Computed values

amorphous Al<sub>2</sub>O<sub>3</sub> with 7.2 OH per 100 Å² of surface, reaction O-H* + MoOCl4 → O-MoOCl3* + HCl at a full inhibitor layer of (dimethylamino)trimethylsilane (bound by SiMe3(NMe2) + H* → SiC3H9* + C2H7N; 2.7 per nm²), 1.11 nm² cell / r2SCAN+rVV10 (remark: not checked against measurements; one patch of a glass that a learned potential made; the slab has a lower form) / transition-state level, with the zero of energy at the separated reactants: 0.68 eV / activation barrier from the adsorbed state: 1.40 eV / ΔE<sub>TS</sub>, inhibited minus uninhibited surface, each at its best site: 1.95 eV / energy change of reaction from isolated reactants to adsorbed products: 0.46 eV / reaction energy from the separated reactants to the separated products: 0.46 eV
hydroxylated monoclinic ZrO2(-111), with 4.5 bridging OH per nm², reaction [C4H8O]H* + Hf(NMe2)4 → [C4H8O]Hf(NMe2)3* + HNMe2 (Hf(NMe2)4 = tetrakis(dimethylamido)hafnium) at a full inhibitor layer of butanal (bound by butanal + H* → C4H9O*; 3.0 per nm²), 1.33 nm² cell / HSE06-D3(BJ)//r2SCAN+rVV10 (remark: not checked against measurements; the top may be a constrained point on the way into the layer) / transition-state level, with the zero of energy at the separated reactants: -0.06 eV
bare W(110) surface, reaction Si(OH)(OtBu)3 → Si(OH)(OtBu)2* + OtBu* (Si(OH)(OtBu)3 = tris(tert-butoxy)(hydroxy)silane), 1.13 nm² cell / optB88-vdW//r2SCAN+rVV10 (remark: r2SCAN+rVV10 missed its lab check on barriers; crowded by its periodic images) / transition-state level, with the zero of energy at the separated reactants: -1.55 eV
bare Ru(0001) surface, reaction RuO4 → RuO3* + O* at a full inhibitor layer of ethanethiol (bound by EtSH → C2H5S* + ½ H2; 6.3 per nm²), less one molecule per cell,, 1.57 nm² cell / rev-vdW-DF2//r2SCAN+rVV10 (remark: not checked against measurements; an unconfirmed saddle; the inhibitors move aside, over an unknown barrier) / transition-state level, with the zero of energy at the separated reactants: -2.43 eV / ΔE<sub>TS</sub>, inhibited minus uninhibited surface, each at its best site: 2.11 eV